Calculated properties

With r2SCAN+rVV10, we obtain for a Sb atom (in C8H23OSb2Si2; bonded to 2 Si and Sb) of the adsorbed product of the step O-Sb(OEt)2* + Sb(SiMe3)3 → O-Sb(OEt)(Sb(SiMe3)2)* + SiMe3(OEt) (earlier: Sb(OEt)3 binds at O-H and loses OEt as EtOH) on hydroxylated α-cristobalite SiO2(101) (single silanols, 4.9 OH/nm²) (adsorbed at an areal density of 0.61/nm²) (remark: the product may have lower forms) a shortest Sb–Si bond of 2.58 Å, a length of the longest antimony–silicon bond of 2.59 Å, an internuclear distance of the antimony-antimony bond of 2.82 Å and a z coordinate relative to the highest non-hydrogen atom of the slab without adsorbate of 2.2 Å.

With HSE06 (partly with r2SCAN force constants) + T-matrix and Boltzmann transport, we obtain for K on Zn's site in wurtzite ZnO (charge -1, no free-carrier scattering, 1e20 defects/cm³) (remark: the same calculation in r2SCAN missed its lab check on dopants that give free carriers; the defect's scattering is probably a little low; the longest shear waves are probably too slow) an average inverse relaxation time for phonon-defect scattering at 0.5 THz of 0.095 ns⁻¹ and an average inverse relaxation time for phonon-defect scattering at 1 THz of 1.2 ns⁻¹.

With r2SCAN, we obtain for a Ga atom (neighbours O at 1.87, 1.92, 1.96 and 1.97 Å; H at 1.69 Å; nearest metal Zn at 2.77 Å; 1.69 Å from the defect) at an O vacancy holding two H (charge 0; as two H on metals; the missing O was bonded to 3 Ga; nearest metals Ga at 1.8 Å, Ga at 2.1 Å, Ga at 2.2 Å, Ga at 3.1 Å and Zn at 3.4 Å) in amorphous gallium-zinc oxide (5:1 Ga:Zn) (remark: such values missed their lab check; a learned potential made the glass) a gallium-71 quadrupolar coupling C_Q of 16.0 MHz and a quadrupolar asymmetry parameter ηQ of 0.49.

With ωB97M-V//r2SCAN+rVV10, we obtain for the ligand transfer F* + SiCl(CH3)3 → Cl* + SiF(CH3)3, which hands Cl to a top Si atom (originally bonded to 3 N and 1 F) on β-Si3N4(0001) with 6.0 F and 6.0 NH per nm² (1.50 nm² cell) (remark: r2SCAN+rVV10 missed its lab check on barriers) an intrinsic activation energy (relative to the adsorbed reactant) of 2.40 eV, a transition state energy with respect to the separated reactants of 1.91 eV, an Ea,rev (from the adsorbed products) of 2.30 eV and an overall activation energy with desorption included, taken as the largest climb from any state to a later one of 2.40 eV.

Calculations on a surface Hf atom (bonded to 5 O, and to 2 F of the adsorbate; 1.1 Å below the adsorbate-free surface's top heavy atom) beside reacted NF3 (split into N (on O) and 3 × F (on Hf)) on bare monoclinic-phase HfO2 (001) substrate (adsorbed at an areal density of 0.95/nm²) with r2SCAN ΔSCF on r2SCAN+rVV10 geometries (remark: its lab check passed, but had no case like this; the surface is metastable, as it has a lower form; its calibration, in a metal, may not carry over; other products may be lower; less sure for a transition metal in a compound) yield a Hf 4f7/2 binding energy (referenced to the vacuum level of the adsorbate-free surface, calibrated to one measured line) of 22.54 eV.

Calculations on the reaction (CH3)2NNH2* → N(CH3)2* + NH2* on Mo(110) precovered with 2.3 (EtCp) per nm² (1.75 nm² cell) with optB88-vdW//rev-vdW-DF2 (remark: the same calculation in rev-vdW-DF2 missed its lab check on clean surfaces' barriers; the clean surface's cell may differ in width) yield a ΔEa,app (covered − clean), with gas-phase reference states of 0.90 eV.

Calculations on HfS2 (P-3m1) with Br on 1.04% of the S sites (3.1×10²⁰ cm⁻³) (bulk layered crystal, periodic array of neutral dopants, at the undoped r2SCAN+rVV10 lattice, no spin-orbit coupling) with LAK on r2SCAN+rVV10 geometries (remark: the same calculation in HSE06 missed its lab check) yield a c-axis optical effective mass of the undoped host at the same electron density in the rigid-band approximation of 2.93 m0 and a Drude effective mass transverse to the c axis of the dopant-free host with the same number of electrons in rigid bands of 0.507 m0.

With HSE06, we obtain for an O vacancy with added H and F near the interface of Si4O5N2 on Si(001) (0.3 angstroms inside the Si4O5N2 (amorphous) from interface 1) (remark: one site in one model) a net spin magnetic moment in charge state +2 of 0.00 μ_B.

Calculations on the band of the Si-O stretch of O bonded to Hf and Si (mixed with the symmetric Hf-O stretch of O bonded to Hf and Si; the higher in wavenumber of 2 such; one mode per cell) at the reacting site after the step O-H* + O-HfCl3* → (O)2HfCl2* + HCl (earlier: HfCl4 binds at O-H and loses Cl as HCl) on (OH + H)/Si(100)-(2×1) with one pair on every dimer and all pairs oriented alike along the row (cell area 1.2 nm²) with r2SCAN+rVV10 (remark: the product may have lower forms) yield an ω_harm of 943 cm-1 and a harmonic frequency of the deuterated isotopologue (D replacing H) of 943 cm-1.

Calculations on the gas-phase ligand exchange TiHCl3 + AlH3 → TiH2Cl2 + AlH2Cl with ωB97X-D3(BJ) yield a length of the reacting Ti–Cl bond in the first reactant of 2.16 Å, a Mayer bond order of the reacting Ti-Cl bond in the first reactant of 1.17, a q_Hirshfeld(Ti) in the first reactant of 0.44 e, a reacting Al-H bond distance in reactant 2 of 1.59 Å, a Mayer bond order (MBO) of the reactive Al–H bond in the second reactant of 0.95 and an aluminum partial charge in reactant 2 (Hirshfeld scheme) of 0.49 e.

With HSE06, we obtain for an O vacancy near the interface of amorphous HfO2 on amorphous SiO2 (0.8 Å into the amorphous SiO2 from interface 1) (remark: one site in one model; a metastable level; this method missed its lab check) an Et − Ev (+1/0), a-HfO2 of 1.45 eV.

With HSE06, we obtain for V_O defect in the interface region of a-HfO2 on a-Al2O3 (at a depth of 0.1 Å in amorphous Al2O3 from interface 1, with 1 Al and 2 Hf nearest neighbors) (remark: one site in one model) a net spin magnetic moment in charge state -2 of 0.00 μ_B and a shortest distance between neighboring atoms across the vacancy, Al-Hf, charge state -2 of 2.92 Å.

With r2SCAN, we obtain for an O atom (bonded to 3 Ga; 2.64 Å from the defect) at an O vacancy (charge 0; the missing O was bonded to 3 Ga; nearest metals Ga at 1.5 Å, Ga at 1.6 Å, Ga at 2.1 Å, Ga at 3.2 Å and Ga at 3.4 Å) in amorphous Ga2O3 (remark: such values missed their lab check; a learned potential made the glass) a ¹⁷O quadrupole coupling constant (C_Q) of 7.10 MHz and a quadrupolar asymmetry parameter ηQ of 0.14.

Calculations on one Ne atom in Sc2O3 (amorphous) (lowest-energy site in one cell, centered 1.94 Å from the nearest atom of the pristine glass, shortest contact Ne–O 2.42 Å) with r2SCAN+rVV10 (remark: not checked against measurements; a learned potential made the glass; bonds of the glass change) yield an E(host + dissolved gas) − E(host) − E(free gas) of 0.75 eV and a change in zero-point energy on dissolution of 0.04 eV.

With PBEsol on rescaled r2SCAN geometries, we obtain for the He(i) defect in Ti2N (space group P42/mnm) (another low-energy site, He with 4 Ti and 4 N neighbors, 1.93 Å from the nearest ideal Ti lattice position) (remark: not checked against measurements) a relative energy E_rel with respect to the site most favoured by r2SCAN (He with 4 Ti and 1 N neighbours, no zero-point correction) of -0.04 eV.

Calculations on Ag hopping between interstitial positions in α-CaF2 (path: the lowest for long-range travel, charge +1) with r2SCAN (remark: depends on the cell's size; an unconfirmed saddle; not checked against measurements) yield a lowest principal component of the activation elastic dipole tensor, transition state minus the orientation average of the ground state (positive if the crystal expands) of -1.2 eV, a ΔP2 (ΔP1 ≤ ΔP2 ≤ ΔP3), principal values of the saddle-point elastic dipole minus the orientation-averaged ground-state dipole, positive = expansive of 7.3 eV and a largest principal value of the saddle-point elastic dipole tensor relative to the orientationally averaged ground-state dipole tensor (positive for lattice expansion) of 12.4 eV.